Simulation summary

Q: What does r2SCAN+rVV10 give for a slab model of the monoclinic HfO2 (-101) surface (P21/c, free-standing, 8 cation layers) (after adsorption of 3 H2O per 35 Å² on each of the two surfaces) (remark: not checked against measurements; sensitive to the arrangement of H)?
A: The effective coordination number in cation layer 7, counted from the surface with the higher vacuum level is 6.6 and the effective coordination number in cation layer 8, counted from the surface with the higher vacuum level is 6.6.

Task: estimate the r2SCAN+rVV10 result for a T-phase (P42/nmc) Hf0.5Zr0.5O2 (112) film with 8 layers of metal ions and vacuum on both sides (-1.5% equibiaxial strain, adsorbate-free, plane-by-plane Hf/Zr alternation, hkl relative to a 3.6 × 3.6 × 5.2 Å cell) (remark: not checked against measurements).
Answer: effective coordination number in cation layer 7, counted from the surface with the higher vacuum level 6.2 and effective coordination number in cation layer 8, counted from the surface with the higher vacuum level 5.3

Task: estimate the r2SCAN+rVV10 result for a free-standing ZrO2 slab (parent phase: polar orthorhombic Pca21, orientation: (001), cation layers: 7) (without surface passivation, polar axis along [001], surfaces designated by the film's polarization as cut) (remark: not checked against measurements; the film left that phase as it relaxed, and what it became depends on the search).
Answer: effective coordination number in cation layer 7, counted from the positively polarized surface 4.9